DFT results

triclinic C$_{10}$H$_{7}$Br$_{2}$NO$_{3}$S in No. 2; r2SCAN+rVV10; hole mass (along a): 1.9 m_e